Simulation summary

When Ca7NbSi4O17F (Pc) is calculated with r²SCAN, the formation enthalpy is -3.34 eV/atom. When Hf12TiN7F (P1) (NM calculation) is calculated with r²SCAN, the formation enthalpy is -1.40 eV/atom. We ran r2SCAN+rVV10 on Ba4CeO6 (R-3c) and found that its formation enthalpy is -3.10 eV/atom. When zinc diphosphide (Imm2) is calculated with r²SCAN, the formation enthalpy is -0.22 eV/atom. In the lab, ZnP2 (tetragonal, P41212) shows a formation enthalpy of -101.7 kJ/mol (298 K). We ran r²SCAN on PrPd2PtB (P4mm) and found that its formation enthalpy is -0.77 eV/atom. When Ba3BiAs4 (Immm) is calculated with r2SCAN+rVV10, the formation enthalpy is -1.01 eV/atom. When Cu24Ti3IrMo4Se32 (Cm) is calculated with r²SCAN, the formation enthalpy is -0.46 eV/atom. When Ca3GeN3 (R-3) is calculated with r²SCAN, the formation enthalpy is -0.99 eV/atom. We ran r²SCAN on Pd4ZnSi (Pnma) and found that its formation enthalpy is -0.57 eV/atom. We ran r2SCAN+rVV10 on AgC3ON3 (Pbca) and found that its formation enthalpy is 0.39 eV/atom. We ran r²SCAN on NaSi (C2/c) and found that its formation enthalpy is -0.07 eV/atom. When Tb(SeO3)Cl (Pnma) is calculated with HSE06, the formation enthalpy is -2.12 eV/atom. When Mn5Co3 (Im-3m) is calculated with r²SCAN, the formation enthalpy is -0.15 eV/atom. We ran r2SCAN+rVV10 on wolframite-type scandium orthotantalate and found that its formation enthalpy is -3.53 eV/atom. We ran r²SCAN on ScZr2N3 (P-3m1) (NM calculation) and found that its formation enthalpy is -2.04 eV/atom. When Bi4O7 (P-1) is calculated with HSE06+D3, the formation enthalpy is -1.08 eV/atom. When Ta4MoC4 (P3m1) is calculated with r²SCAN, the formation enthalpy is -0.59 eV/atom. When Cu16CdFe7Sn8Se32 (I-42m) is calculated with r²SCAN, the formation enthalpy is -0.37 eV/atom. We ran HSE06 on bismuth oxysulphide (Pnnm) and found that its formation enthalpy is -0.89 eV/atom. We ran r2SCAN+rVV10 on K3GaTe3 (P2_1/c) and found that its formation enthalpy is -1.04 eV/atom. When Ag6TcF12 (R-3) is calculated with r²SCAN, the formation enthalpy is -1.59 eV/atom. When Cs3ScV2O8 (P-3m1) is calculated with r2SCAN+rVV10, the formation enthalpy is -2.82 eV/atom. When NbMoO4 (Cmmm) is calculated with r²SCAN, the formation enthalpy is -2.42 eV/atom. We ran r2SCAN+U on Ni3Mo2O8(TeO3) (C2/m) and found that its formation enthalpy is -1.60 eV/atom. When Ti3C2 (P-3m1) (NM calculation) is calculated with r²SCAN, the formation enthalpy is -0.85 eV/atom. We ran r²SCAN on Ba5(BO3)3(CN) (C222_1) and found that its formation enthalpy is -2.71 eV/atom. We ran HSE06+D3 on monoclinic Cu2GeS3 (Cc) and found that its formation enthalpy is -0.42 eV/atom. When it is measured, the formation enthalpy is -213.7 kJ/mol (298 K, EMF). We ran r2SCAN+U on Tl2Ni3F8 (C2/m) and found that its formation enthalpy is -2.17 eV/atom. We ran r²SCAN on Mo8Ga41O (P1) (NM calculation) and found that its formation enthalpy is -0.16 eV/atom. We ran r2SCAN+U on PbCu32Hg15O64 (I-4) and found that its formation enthalpy is -0.56 eV/atom. We ran r2SCAN+rVV10 on Pd32C (Pm-3m) (NM calculation) and found that its formation enthalpy is 0.02 eV/atom. We ran r²SCAN on Pr17Dy6InO36 (P1) and found that its formation enthalpy is -3.58 eV/atom.